Simulation summary

Compound  Symmetry  Case  Theory  Remark  Result
cubic Co3NiSi8  #221  dilute Zr solute  DFT-r2SCAN  it replaces Si; with a chemical potential of -0.3 eV for the replaced atom  heat of solution from its element 0.66 eV
bcc molybdenum  -  dilute Pt solute  DFT-r2SCAN  it replaces Mo  heat of solution from its element 0.35 eV; heat of solution at saturation 1.05 eV; change of volume -0.3 Å³ per solute atom; strongest binding with a neighbouring vacancy 0.60 eV